Simulation summary

Task: estimate the strained cells' stresses (r2SCAN+rVV10) result for I2Zr in No. 166 (temperature: 600, bands: hse06, carriers: electrons, doping: 19).
Answer: longitudinal modulus, as AMSET was given it 55 GPa

Q: What does strained cells' stresses (r2SCAN+rVV10) give for Zn2SbAs in P212121 (temperature: 600, bands: hse06, carriers: electrons, doping: 19)?
A: The longitudinal modulus, as AMSET was given it is 116 GPa.

Q: What does strained cells' stresses (r2SCAN+rVV10) give for Bi4Cu3La3 in No. 220 (temperature: 300, bands: hse06, carriers: holes, doping: 19)?
A: The longitudinal modulus, as AMSET was given it is 134 GPa.

Task: estimate the strained cells' stresses (r2SCAN) result for AsCdP in No. 24 (temperature: 600, bands: hse06, carriers: holes, doping: 19).
Answer: longitudinal modulus, as AMSET was given it 82 GPa

Q: What does r2SCAN give for HgS in No. 62 (temperature: 600, carriers: electrons, doping: 19)?
A: The longitudinal modulus, as AMSET was given it is 33 GPa.

Q: What does strained cells' stresses (r2SCAN) give for α-RuP4 in P21/c (temperature: 600, bands: hse06, carriers: holes, doping: 19)?
A: The longitudinal modulus, as AMSET was given it is 311 GPa.

Q: What does strained cells' stresses (r2SCAN+rVV10) give for PbSb2Te4 in R-3m (temperature: 600, bands: hse06, carriers: holes, doping: 19)?
A: The longitudinal modulus, as AMSET was given it is 62 GPa.

Q: What does strained cells' stresses (r2SCAN+rVV10) give for SnGeTeSe in Pmn21 (temperature: 900, bands: hse06, carriers: holes, doping: 19)?
A: The longitudinal modulus, as AMSET was given it is 50 GPa.

Task: estimate the strained cells' stresses (r2SCAN+rVV10) result for Mg3Sb2 in P-3m1.
Answer: longitudinal modulus, as AMSET was given it 75 GPa

Q: What does strained cells' stresses (r2SCAN+rVV10) give for Bi2S2Se in No. 160?
A: The longitudinal modulus, as AMSET was given it is 64 GPa.

Task: estimate the strained cells' stresses (r2SCAN+rVV10) result for Cu2HfTe3 in No. 12 (temperature: 600, bands: hse06, carriers: holes, doping: 19).
Answer: longitudinal modulus, as AMSET was given it 89 GPa

Task: estimate the strained cells' stresses (r2SCAN+rVV10) result for CdSb2 in No. 14.
Answer: longitudinal modulus, as AMSET was given it 57 GPa

Q: What does strained cells' stresses (r2SCAN) give for AsMg2SbZn in No. 156 (temperature: 300, bands: hse06, carriers: electrons, doping: 19)?
A: The longitudinal modulus, as AMSET was given it is 94 GPa.

Q: What does strained cells' stresses (r2SCAN) give for LaNa6Sb3 in No. 166 (temperature: 900, bands: hse06, carriers: electrons, doping: 19)?
A: The longitudinal modulus, as AMSET was given it is 57 GPa.

Q: What does strained cells' stresses (r2SCAN) give for O3Sc2 in No. 167 (temperature: 900, bands: hse06, carriers: electrons, doping: 19)?
A: The longitudinal modulus, as AMSET was given it is 308 GPa.

Q: What does strained cells' stresses (r2SCAN+rVV10) give for STe5 in No. 5 (temperature: 900, bands: hse06, carriers: electrons, doping: 19)?
A: The longitudinal modulus, as AMSET was given it is 42 GPa.

Q: What does strained cells' stresses (r2SCAN) give for CsGaP2 in No. 4 (temperature: 900, bands: hse06, carriers: holes, doping: 19)?
A: The longitudinal modulus, as AMSET was given it is 63 GPa.

Q: What does strained cells' stresses (r2SCAN) give for KMo2O4 in No. 2 (temperature: 900, bands: hse06, carriers: electrons, doping: 19)?
A: The longitudinal modulus, as AMSET was given it is 134 GPa.

Q: What does strained cells' stresses (r2SCAN) give for alpha-SnTe (temperature: 300, bands: hse06, carriers: holes, doping: 19)?
A: The longitudinal modulus, as AMSET was given it is 58 GPa.

Task: estimate the strained cells' stresses (r2SCAN) result for In2S3 in No. 151 (temperature: 300, bands: hse06, carriers: electrons, doping: 19).
Answer: longitudinal modulus, as AMSET was given it 90 GPa

Q: What does strained cells' stresses (r2SCAN) give for wurtzite GaP (temperature: 300, bands: hse06, carriers: holes, doping: 19)?
A: The longitudinal modulus, as AMSET was given it is 164 GPa.

Q: What does strained cells' stresses (r2SCAN+rVV10) give for ordered In0.5Al0.5Sb in No. 122 (temperature: 300, bands: hse06, carriers: electrons, doping: 19)?
A: The longitudinal modulus, as AMSET was given it is 88 GPa.

Q: What does strained cells' stresses (r2SCAN+U) give for AgCu3O2 in I4132 (temperature: 600, bands: hse06, carriers: holes, doping: 19)?
A: The longitudinal modulus, as AMSET was given it is 111 GPa.

Q: What does strained cells' stresses (r2SCAN+rVV10) give for CuIn3Se5 in No. 1?
A: The longitudinal modulus, as AMSET was given it is 63 GPa.

Q: What does strained cells' stresses (r2SCAN+rVV10) give for AlAs4Na in No. 62 (temperature: 600, bands: hse06, carriers: electrons, doping: 19)?
A: The longitudinal modulus, as AMSET was given it is 69 GPa.

Q: What does strained cells' stresses (r2SCAN) give for Cu4CdZnSn2S8 in P-42m?
A: The longitudinal modulus, as AMSET was given it is 112 GPa.

Task: estimate the strained cells' stresses (r2SCAN+rVV10) result for cubic Li3Bi in Fm-3m (temperature: 300, bands: hse06, carriers: electrons, doping: 19).
Answer: longitudinal modulus, as AMSET was given it 63 GPa

Q: What does strained cells' stresses (r2SCAN) give for stannite Cu2ZnSiTe4 in I-42m (temperature: 600, bands: hse06, carriers: electrons, doping: 19)?
A: The longitudinal modulus, as AMSET was given it is 94 GPa.

Q: What does strained cells' stresses (r2SCAN) give for CuAu3O6 in P1 (temperature: 900, bands: hse06, carriers: electrons, doping: 19)?
A: The longitudinal modulus, as AMSET was given it is 168 GPa.

Q: What does strained cells' stresses (r2SCAN+rVV10) give for ordered Na2In0.5Ga1.5BiSb7 in No. 6 (temperature: 600, bands: hse06, carriers: electrons, doping: 19)?
A: The longitudinal modulus, as AMSET was given it is 45 GPa.

Q: What does strained cells' stresses (r2SCAN+U+rVV10) give for 2H-BaNiO3 in P63/mmc (temperature: 600, bands: hse06, carriers: electrons, doping: 19)?
A: The longitudinal modulus, as AMSET was given it is 149 GPa.

Task: estimate the strained cells' stresses (r2SCAN+rVV10) result for CaPbSnTe3 in No. 44 (temperature: 600, bands: hse06, carriers: holes, doping: 19).
Answer: longitudinal modulus, as AMSET was given it 79 GPa